When Lu2GeSe (R-3m) is calculated with DFT-PBEsol, the enthalpy of formation is -1.31 eV atom⁻¹. We ran HSE06+D3 on TiAs2O6F2 (P-3m1) and found that its calculated E_gap is 4.28 eV. When V5Ge3 (P6_3/mcm) (uniaxial strain ∥ [1-100]: +1%) is calculated with DFT-r2SCAN (remark: doubtful), the density of states N(E) averaged over approximately E_F ± 0.4 eV is 0.693 states/eV per atom, the DOS spin polarization near E_F is 14.65 %, the largest atomic spin magnetic moment is 1.151 μ_B, the elastic strain energy is 0.889 meV per atom and the σ (uniaxial, tension positive) is 2.333 GPa. We ran DFT-r2SCAN on AlHf2NbO8 (I-4m2) ((001) biaxial strain, ε = -0.8%) and found that its average volume per atom is 11.9 Å³ per atom.